First-principles data

compound  symmetry  case  method  remark  result
SrMgAgZn  R3m  neutral Mg on the Ag site (MgAg), 32-atom simulation cell  r2SCAN  -  DOS within ~0.4 eV of EF 0.538 states/eV per atom
CaRuFeSi2  I-4m2  -  HSEsol  -  DOS within ~0.4 eV of EF 0.322 states/eV per atom
HfAg3S4  P-43m  -  r²SCAN+SOC  -  DOS within ~0.4 eV of EF 0.683 states/eV per atom
RhCo8S8  I4/mmm  substitutional Zn on the Co site (ZnCo), on 1 of 16 sublattice sites  HSE06  doubtful: the cell isn't fully relaxed  DOS within ~0.4 eV of EF 0.246 states/eV per atom
Ti2Mo2AlC3  P3m1  substitutional N on the C site (NC) (site 6 of 6), doped with 16.7% nitrogen  PBEsol  -  DOS within ~0.4 eV of EF 0.457 states/eV per atom
L12 AuCu3  Pm-3m  Al substituting for Cu, 1 in 24  r²SCAN+rVV10+SOC  doubtful  DOS within ~0.4 eV of EF 0.294 states/eV per atom
Pt2Sn3  P63/mmc  substitutional Sc on the Pt site (ScPt), doped with 8.33% scandium  HSE06  -  DOS within ~0.4 eV of EF 0.296 states/eV per atom
TiAlN  I-4m2  substitutional vanadium on the Ti site, on 1 of 10 sublattice sites  HSE06  doubtful: the cell isn't fully relaxed  DOS within ~0.4 eV of EF 0.302 states/eV per atom
Ta3NbMo4  P4/mmm  Ti substituting for Nb, 1 in 4  HSE06  -  DOS within ~0.4 eV of EF 0.683 states/eV per atom
ordered Ta0.5Nb2.5Ir  P-4m2  substitutional Hf on the Nb site (HfNb) (site 2 of 2), on 1 of 20 sublattice sites  r²SCAN+SOC  -  DOS within ~0.4 eV of EF 0.620 states/eV per atom
UPdGa  P-62m  -  PBEsol  -  DOS within ~0.4 eV of EF 1.872 states/eV per atom; DOS spin polarization near EF 66.17 %; largest on-site spin moment 1.822 μB
TiSn3NbS10  P3m1  neutral Sn vacancy (site 1 of 3), 45-atom cell  r²SCAN+D3(BJ)  -  DOS within ~0.4 eV of EF 0.420 states/eV per atom